First-principles data

Neutral antisite Ru on the Co sublattice in cubic RuCoGaSi in F4̄3m, cubic (32-atom cell, μ_i = μ_i(pure element)) was studied in hybrid DFT (HSE06) (remark: doubtful: it includes the strain energy of another functional's geometry), where its energy of formation equals -1.8 eV.

A Pd substitutional on Ni (site 2 of 4) in rhombohedral Pt₃Ni₄ in R3m, rhombohedral (with 6.25% palladium) was studied in DFT-PBEsol, where its a equals 2.660 angstrom, its lattice parameter c equals 44.10 angstrom, its mean dopant–neighbour distance over the 12 closest atoms equals 2.634 angstrom and its relative variation of the volume per atom equals 1.021 %.

A Ge substitutional on Si (next to 5 Hf, 3 Pd and 1 Si) in monoclinic Hf₂PdSi₂ in C2/m, monoclinic (on 1 of 12 sublattice sites) was studied in hybrid DFT (HSE06) (remark: doubtful: it includes the strain energy of another functional's geometry), where its substitution energy E_sub equals 0.5 eV.

Within hybrid DFT (HSE06), Ga4Al3P7 in I-4m2 is found to have a calculated maximum gap around the Fermi energy of 2.313 eV and a calculated HOMO-LUMO gap of 2.313 eV.

The (110) face of monoclinic CaLaAgTe₃ in P2₁/m, monoclinic (slab thickness = 7.7 Å) was studied in hybrid DFT (HSE06), where its calculated band gap equals 1.7 eV.

tetragonal Tl₂SnFCl₅ in I4mm, tetragonal was studied in DFT-PBEsol, where its hole conductivity effective mass (directional harmonic mean) equals 0.722 mₑ.

Neutral antisite Au on the Al sublattice in hexagonal V₄AuAlC₂ in P6̄m2, hexagonal (32-atom cell, μ_i = μ_i(pure element)) was studied in DFT (LDA) (remark: doubtful: it includes the strain energy of another functional's geometry), where its energy of formation equals 0.1 eV.

The (010) face of orthorhombic Hf₃Ni₂Zn₉ in Immm, orthorhombic (slab thickness = 9.1 Å) was studied in DFT (r2SCAN), where its mean nearest-neighbour distance equals 2.530 angstrom, its z_max − z_min of the slab's atomic positions equals 8.438 angstrom and its minimum distance between any two atoms equals 2.449 angstrom.

A Ge substitutional on Sb (site 2 of 2) in monoclinic RbKSb₂S₄ in C2, monoclinic (on 1 of 8 sublattice sites) was studied in DFT (r2SCAN), where its M_tot per cell equals 1 μ_B and its highest spin moment of any atom equals 0.198 μ_B.

Within PET-OMat-S (machine-learned potential), a neutral vacant Bi site in hexagonal Rh₆B₂Sn₃Bi₂ in P6̄2m, hexagonal (26-atom cell, μ_i = μ_i(pure element)) is found to have an energy of formation of 1.7 eV.

The (101̄0) face of hexagonal MgYPd in P6̄2m, hexagonal (slab thickness = 6.4 Å) was studied in r2SCAN+D3(BJ)-ATM, where its E_vac − E_F equals 3.1 eV.

Within SevenNet-0 (machine-learned potential), the (100) surface of ZrCu2Si2 in I4/mmm (5.6 Å film) is found to have an E_surf of 1.5 J/m^2.

Within DFT (r2SCAN), LaPdRh3Hg in R3m is found to have a D(E) averaged from about 0.4 eV below to about 0.4 eV above E_F of 1.111 states/eV per atom and a mixing energy relative to LaPd₄Hg and LaRh₄Hg in the F4̄3m structure of 29.06 meV per atom.

The (110) face of tetragonal Ca₅Mg in P4/mmm, tetragonal (slab thickness = 5.6 Å) was studied in DFT (r2SCAN), where its mean nearest-neighbour distance equals 3.520 angstrom, its z_max − z_min of the slab's atomic positions equals 2.742 angstrom and its minimum distance between any two atoms equals 3.270 angstrom.

Within DFT (r2SCAN), TiTaSb in I4/mmm is found to have a V/N of 19 A^3/atom.

tetragonal HgGeSb₂ in I4̄2d, tetragonal was studied in DFT (LDA) (remark: doubtful: it includes the strain energy of another functional's geometry), where its ΔE_f equals 0.1 eV per atom.